Simulation summary

Q: What does GGA-PBEsol give for the SnNiRh2 (1 1 0) surface (Fm-3m) (8.6 Å slab)?
A: The work function is 4.8 eV.

Q: What does HSE give for the BiSnIn (11-20) surface (P3m1) (6.8 Å slab)?
A: The work function is 3.9 eV.

Q: What does BEEF-vdW give for the In2Cu2Sb (1 0 0) surface (C2/m) (12.8 Å slab)?
A: The work function is 4.3 eV.

Q: What does HSE give for a (110) film of LaYAgCu (about 8 Å thick)?
A: The work function is 3.1 eV.

Task: estimate the r²SCAN result for a (001) film of CaZnSn (about 8 Å thick (on the ordered crystal's own axes), with Cd for the outermost Ca).
Answer: work function 3.9 eV

Q: What does r2SCAN+SOC give for the (100) surface of TaW4 (I4/m) (14.2 Å film)?
A: The work function is 4.4 eV.

Task: estimate the HSE result for the CuAg8 (0 0 1) surface (P-1) (18.3 Å slab).
Answer: work function 3.9 eV

Task: estimate the HISS result for a (010) slab of Ga2PtY2 (roughly 8 angstroms thick, using the ordered phase's crystallographic axes, outermost gallium atoms replaced by germanium).
Answer: work function 3.8 eV

Task: estimate the HSE result for the InTi3N (0 1 0) surface (C2/m) (6.2 Å slab).
Answer: work function 3.8 eV

Q: What does HSE give for the Zn3Y (0 0 1) surface (Pnma) (14.9 Å slab)?
A: The work function is 3.2 eV.

Q: What does HISS+SOC give for the InNi2Lu2 (1 0 0) surface (P4/mbm) (10.8 Å slab)?
A: The work function is 3.1 eV.

Task: estimate the r²SCAN result for the (001) surface of Ti5VIr6 (Immm) (6.1 Å film).
Answer: work function 4.4 eV

Task: estimate the GGA-PBEsol result for the In2Au6Pd (0 0 1) surface (C2/m) (8.0 Å slab).
Answer: work function 5.0 eV

Task: estimate the GGA-PBEsol result for the PtTa8 (1 0 0) surface (I4/mmm) (14.4 Å slab).
Answer: work function 4.1 eV

Task: estimate the MVS result for the Pd2TeSe6 (0001) surface (P-31m) (14.5 Å slab).
Answer: work function 5.4 eV

Q: What does r²SCAN give for the RuNb3 (0 1 0) surface (Cmcm) (9.0 Å slab)?
A: The work function is 4.4 eV.

Q: What does SOGGA give for a (110) slab of Ir8V (thickness ≈ 11 Å, indexed as {100} in the underlying cubic cell)?
A: The work function is 5.3 eV.

Task: estimate the r²SCAN result for the SnIn (11-20) surface (P-6m2) (9.7 Å slab).
Answer: work function 4.1 eV

Task: estimate the HSE result for Ta substituting for W (TaW) (next to 6 Se) in a sheet of Mo3W2S2Se8 (Ta doping level: 25%).
Answer: work function 5.6 eV

Task: estimate the N12 result for the ZnCu2Mg4 (0001) surface (R-3m) (21.1 Å slab).
Answer: work function 3.1 eV

Q: What does r2SCAN+SOC give for the AlTi2HfN (1 1 0) surface (Cmcm) (6.0 Å slab)?
A: The work function is 3.6 eV.

Task: estimate the r²SCAN result for the (110) surface of Zr4CoAg (P4/mmm) (6.8 Å film) (remark: doubtful).
Answer: work function 3.8 eV

Task: estimate the HSE result for the BiAgMg (1 1 0) surface (F-43m) (21.1 Å slab).
Answer: work function 4.1 eV

Task: estimate the HSE result for the SnAg3 (0001) surface (P63/mmc) (9.5 Å slab) (remark: doubtful).
Answer: work function 4.3 eV